* InGaZnO<sub>4</sub> (amorphous, low density, 4.75 g/cm³), Zn atom (neighbours O at 1.91, 1.92 and 1.95 Å; H at 1.77 Å; nearest metal Zn at 2.90 Å; 1.69 Å from the defect) at an O vacancy holding one H (charge -1; as H on metal; the missing O was bonded to 1 In and 3 Zn; nearest metals Zn at 1.7 Å, In at 2.0 Å, Zn at 2.3 Å, Zn at 3.1 Å and Zn at 3.2 Å): LAK ΔSCF on r2SCAN geometries (remark: not checked against measurements; a learned potential made the glass; it may ionize in a larger cell; metals trap two of the electrons, and in HSE06 such forms are almost never as stable as charge +1; without the cell's charged background, about 0.2 eV higher per unit of positive charge) ΔBE(Zn 2p) relative to the Zn mean in the defect-free film 0.09 eV